We ran r2SCAN+rVV10 on Al<sub>2</sub>SiTe in I-42d and found that its mean atomic volume is 26 A^3/atom.
When Li2CrO3 in Fddd is calculated with r2SCAN+U, the net magnetic moment μ is 0.0 μ_B/atom.